First-principles data

| crystal | system | method | remark | E_vac − E_F [eV] |
|---|---|---|---|---|
| Mg2CuNiGe2 | (010) film, about 12 Å thick ({001} on the underlying tetragonal axes), with Zn for the outermost Mg | HSE | - | 4.41 |
| Pd2ZrLaSb2 | (11-20) film, thickness: approx. 9 Å, indexing: ordered cell, substitution: Gd for outermost La | r²SCAN | doubtful: the cells may be in different spin or electronic states, so their differences needn't come from the stated change | 4.03 |